Computed values

| Formula | Space group | System | Method | Result |
|---|---|---|---|---|
| MoNbCr2N4 | P3m1, #156 | +1.5% biaxial strain in the (0001) plane, other dimensions held | DFT (PBEsol) | avg. NN distance rNN 2.091 Å; shortest bond length from Cr to its first coordination sphere 2.038 Å; first-shell Cr bond distance (max.) 2.091 Å |
| In2ZnLa2Li | P-6m2, #187 | on the lattice of LiGd2ZnIn2 | DFT (PBE) | avg. NN distance rNN 2.948 Å; average La-site bond length (14 nearest neighbors) 3.349 Å |
| NbTiCN | R3m, #160 | +3.38% shear strain between [1-100] and [0001] | DFT (PBE) | avg. NN distance rNN 2.139 Å; shortest bond length from Nb to its first coordination sphere 2.179 Å; first-shell Nb bond distance (max.) 2.258 Å |
| high quartz (silicon dioxide) | - | -4.5% uniaxial strain along [1-100], other dimensions held | DFT (PBEsol) | avg. NN distance rNN 1.601 Å; shortest bond length from O to its first coordination sphere 1.600 Å; first-shell O bond distance (max.) 1.605 Å |
| VHfN2F2 | Pm, #6 | +2.25% shear strain between [100] and [010] | DFT (PBEsol) | avg. NN distance rNN 1.967 Å; shortest bond length from Hf to its first coordination sphere 2.007 Å; first-shell Hf bond distance (max.) 2.247 Å |
| Sn3La5 | P63/mcm, #193 | on the lattice of Th5Sn3 | r2SCAN meta-GGA | avg. NN distance rNN 3.227 Å; average La-site bond length (first coordination sphere) 3.349 Å |
| hcp zirconium | - | +1.12% shear strain between [0001] and [1-100] | DFT (PBE) | avg. NN distance rNN 3.173 Å; shortest bond length from Zr to its first coordination sphere 3.173 Å; first-shell Zr bond distance (max.) 3.233 Å |
| ordered Si0.5Ge0.5 | P21/m, #11 | +2% biaxial strain in the (001) plane, other dimensions held | DFT (PBEsol) | avg. NN distance rNN 2.398 Å; shortest bond length from Si to its first coordination sphere 2.371 Å; first-shell Si bond distance (max.) 2.440 Å |
| LiVO2 | I41/amd | +2.4% uniaxial strain along [110], other dimensions held | DFT (PBE) | avg. NN distance rNN 2.037 Å; shortest bond length from V to its first coordination sphere 2.019 Å; first-shell V bond distance (max.) 2.057 Å |
| cubic perovskite KNiF3 | Pm-3m | +2.4% uniaxial strain along [110], other dimensions held | DFT (PBE) | avg. NN distance rNN 2.205 Å; shortest bond length from K to its first coordination sphere 2.867 Å; first-shell K bond distance (max.) 2.936 Å |
| ordered AlP0.6As0.4 | I-4m2, #119 | -2.25% biaxial strain in the (110) plane, other dimensions held | r2SCAN meta-GGA | avg. NN distance rNN 2.365 Å; shortest bond length from Al to its first coordination sphere 2.348 Å; first-shell Al bond distance (max.) 2.403 Å |
| C (carbon) | - | 2D slab, +1.2% uniaxial strain in its plane, at right angles to a shortest lattice vector | DFT (PBEsol) | avg. NN distance rNN 1.424 Å; height difference Δz between the highest and lowest atoms 0.000 Å; shortest bond length from C to its first coordination sphere 1.424 Å; first-shell C bond distance (max.) 1.435 Å; in-plane lateral strain -0.212 % |
| W2O3Se3 | Cmmm, #65 | on the lattice of W2O3S3 | DFT (PBEsol) | avg. NN distance rNN 2.051 Å; average Se-site bond length (2 nearest neighbors) 2.364 Å |
| Ga2Ge2Se2S3 | P3m1, #156 | on the lattice of Sc2Ge2Se2S3 | rev-vdW-DF2 | avg. NN distance rNN 2.606 Å |
| Ga4Li4SSe7 | P3m1, #156 | on the lattice of In4Ga4SSe7 | r²SCAN+D3(BJ) | avg. NN distance rNN 2.492 Å; average Li-site bond length (4 nearest neighbors) 2.480 Å |
| Pb3CoS4 | Cmmm, #65 | on the lattice of SnPb3S4 | DFT (PBEsol) | avg. NN distance rNN 2.726 Å; average Co-site bond length (6 nearest neighbors) 2.684 Å |
| TiSi (titanium monosilicide) | Cmmm, #65 | +1.6% biaxial strain in the (010) plane, other dimensions held | DFT (PBEsol) | avg. NN distance rNN 2.665 Å; shortest bond length from Si to its first coordination sphere 2.665 Å; first-shell Si bond distance (max.) 2.813 Å |
| GeSiO3 | - | sheet, on the lattice of GeTiO3 | DFT (PBEsol) | avg. NN distance rNN 1.887 Å; height difference Δz between the highest and lowest atoms 3.781 Å; average Si-site bond length (6 nearest neighbors) 1.845 Å |
| Sn2ReMoS8 | P3m1, #156 | +2.4% uniaxial strain along [11-20], other dimensions held | PBE+D3(BJ) | avg. NN distance rNN 2.500 Å; shortest bond length from Re to its first coordination sphere 2.419 Å; first-shell Re bond distance (max.) 2.434 Å |
| GaAlMn6C2 | P4/mmm, #123 | on the lattice of Mn6InGaC2 | DFT (PBE) | avg. NN distance rNN 2.091 Å; average Al-site bond length (12 nearest neighbors) 2.713 Å |
| Na2K2OI2 | I4/mmm, #139 | +1.8% shear strain between [100] and [001] | r2SCAN meta-GGA | avg. NN distance rNN 2.597 Å; shortest bond length from Na to its first coordination sphere 2.220 Å; first-shell Na bond distance (max.) 2.220 Å |
| BiCe2O2 | I4/mmm, #139 | +3% biaxial strain in the (100) plane, other dimensions held | DFT (PBEsol) | avg. NN distance rNN 2.561 Å; shortest bond length from O to its first coordination sphere 2.315 Å; first-shell O bond distance (max.) 2.357 Å |
| ordered NiGe0.25Si0.75 | Pm, #6 | +0.75% shear strain between [100] and [001] | DFT (PBE) | avg. NN distance rNN 2.305 Å; shortest bond length from Si to its first coordination sphere 2.284 Å; first-shell Si bond distance (max.) 2.748 Å |
| InSc3YN5 | Cm, #8 | -1.5% biaxial strain in the (010) plane, other dimensions held | DFT (PBEsol) | avg. NN distance rNN 2.221 Å; shortest bond length from In to its first coordination sphere 2.230 Å; first-shell In bond distance (max.) 2.356 Å |
| Al6Zn3Nb4Si3 | Pmm2, #25 | on the lattice of Nb4Zn3Ga6Si3 | DFT (PBEsol) | avg. NN distance rNN 2.605 Å; average Al-site bond length (12 nearest neighbors) 2.784 Å |
| Pb2SeTe | - | sheet | rev-vdW-DF2 | avg. NN distance rNN 2.969 Å; height difference Δz between the highest and lowest atoms 9.498 Å; length of lattice vector a 4.478 Å; unit cell dimension b 4.548 Å; average Pb-site bond length (first coordination sphere) 2.994 Å |
| Mn2P2S3Te3 | - | 2D slab, +2% biaxial strain in its plane | DFT (PBEsol) | avg. NN distance rNN 2.321 Å; height difference Δz between the highest and lowest atoms 3.202 Å; shortest bond length from Mn to its first coordination sphere 2.539 Å; first-shell Mn bond distance (max.) 2.805 Å |
| ordered K0.5Na0.5Cl | P-3m1, #164 | +1.5% biaxial strain in the (0001) plane, other dimensions held | DFT (PBE) | avg. NN distance rNN 2.997 Å; shortest bond length from K to its first coordination sphere 3.167 Å; first-shell K bond distance (max.) 3.167 Å |
| PbSnGe2 | Pmm2, #25 | +3% shear strain between [010] and [100] | DFT (PBEsol) | avg. NN distance rNN 2.616 Å; shortest bond length from Pb to its first coordination sphere 2.721 Å; first-shell Pb bond distance (max.) 2.867 Å |
| MgMo | Pm-3m, #221 | on the lattice of TiMg | DFT (PBEsol) | avg. NN distance rNN 2.879 Å; average Mo-site bond length (8 nearest neighbors) 2.879 Å |
| Al4PAs2Sb | Pmm2, #25 | on the lattice of Ga4PAs2Sb | DFT (PBEsol) | avg. NN distance rNN 2.431 Å; average Al-site bond length (4 nearest neighbors) 2.478 Å |
| Fe9PtPdNi | Amm2 | -4.5% biaxial strain in the (100) plane, other dimensions held | DFT (PBEsol) | avg. NN distance rNN 2.394 Å; shortest bond length from Fe to its first coordination sphere 2.357 Å; first-shell Fe bond distance (max.) 2.554 Å |